Computed values

Formula & System & Method & Remark & Result \\
\hline
hydroxylated α-Al$_{2}$O$_{3}$(0001) surface with 15.3 bridging OH groups per nm² & Cl atom (in Cl2Ti; bonded to Ti; accepting an H bond from O; one of 2 alike) of the adsorbed product of the step O-H* + O-TiCl3* → (O)2TiCl2* + HCl (earlier: TiCl4 binds at O-H and loses Cl as HCl), 0.73 nm⁻² coverage & PBEsol ΔSCF on r2SCAN+rVV10 geometries & not checked against measurements; the product may have lower forms & Cl 2p3/2 core-electron binding energy shift (ΔCEBE) relative to Cl bound to Ti in an isolated TiCl$_{4}$ molecule -3.67 eV \\
bare monoclinic HfO2(001) & Cl atom (bonded to 2 Hf of the surface) of reacted TaCl5 (split into Cl4Ta (on Hf and O) and Cl (on Hf)), coverage 0.95 per nm² & HSE06 ΔSCF on r2SCAN+rVV10 geometries & not checked against measurements; the surface is metastable, as it has a lower form; other products may be lower & core-level Cl 2p3/2 binding-energy shift relative to Cl bonded to Ta in gaseous TaCl$_{5}$, a mean over 5 such atoms -1.64 eV \\